- In3 Mg1 Zr5 (space group P6_3/mcm): r2SCAN Zr 4d orbital occupancy per atom 3.1, band center ε_4d − EF of occupied Zr states -1.37 eV, In 5s orbital occupancy per atom 1.2, band center ε_5s − EF of occupied In states -5.99 eV, In 5p orbital occupancy per atom 2.5, band center ε_5p − EF of occupied In states -2.14 eV
- As3 P1 S3 Y8 (space group R-3m): r2SCAN mean Bader charge on yttrium atoms 1.63 e, mean Bader charge on arsenic atoms -2.00 e, mean Bader charge on phosphorus atoms -2.03 e, mean Bader charge on sulfur atoms -1.67 e